First-principles data

r2SCAN with HSE06 band edges gives cobalt disilicide/AlGaAs2 (001) (remark: this method failed a lab check: a barrier's change between two contacts on one III–V crystal; this method failed a lab check: a barrier's change between two nitrides or other such compounds on Si or Ge) an n-type Schottky barrier height of 1.00 eV and a p-type Schottky barrier height of 0.735 eV.
r2SCAN+rVV10 gives hexagonal molybdenum diselenide (0001) with a PbFCl-type lanthanum fluorosulfide (001) overlayer an ideal work of separation of 0.303 J m-2, a d_min (film–substrate) of 3.53 angstrom and an interfacial dipole shift of 0.0715 eV.
r2SCAN+rVV10 with HSE06 band edges predicts that the Si-terminated lanthanum oxyorthosilicate (010) (X1 oxyorthosilicate type)/lead (111) interface has an n-type Schottky barrier height of 2.22 eV.
r2SCAN+rVV10 gives monoclinic magnesium metagermanate (110) with a chalcopyrite magnesium germanium phosphide (101) overlayer an ideal work of separation of 0.926 J m-2, a d_min (film–substrate) of 1.99 angstrom and an interfacial dipole shift of 0.770 eV.
DFT-r2SCAN gives a-AlBN2 deposited on gallium nitride (remark: a learned potential made the glass) a dielectric film density of 2.50 g/cm^3 and a relative permittivity of the insulating film at optical frequencies of 3.81.
r2SCAN+rVV10 gives tetragonal zinc germanium phosphide (100) with a tetragonal hafnium dihydride (101) overlayer a d_min (film–substrate) of 2.02 angstrom and an interfacial dipole shift of -0.516 eV.
r2SCAN+rVV10 gives Im-3m Li(110) on Pm-3n Nb3Sn(110) an ideal work of separation of 1.98 J m-2, a d_min (film–substrate) of 2.78 angstrom and a Φ(Li) − Φ(Nb3Sn) of -0.469 eV.
r2SCAN with hybrid band edges gives a-AlInO3 deposited on gallium nitride (remark: a learned potential made the glass) a hole tunneling barrier of 1.51 eV.
r2SCAN+rVV10 gives Im-3m Na(110) on Pm-3m NdZn(110), fit 2 an ideal work of separation of 0.871 J m-2, a d_min (film–substrate) of 3.08 angstrom and a Φ(Na) − Φ(NdZn) of -0.478 eV.
r2SCAN+rVV10 gives bilayer Nb2CSe2 a kn of 62.3 GPa/nm, a ks of 14.5 GPa/nm and an interlayer gap between outermost atomic planes of 3.23 angstrom.
r2SCAN+rVV10 with HSE06 band edges predicts that the orthorhombic RbO (001)/orthorhombic calcium zirconate (001) interface has a valence-band offset (RbO minus CaZrO3) of 4.42 eV and a conduction-band offset (RbO minus CaZrO3) of 2.28 eV.
r2SCAN with HSE06 band edges gives the TiZr–a-HfO2 interface (remark: a learned potential made the glass; doubtful) a p-type Schottky barrier height of 4.30 eV.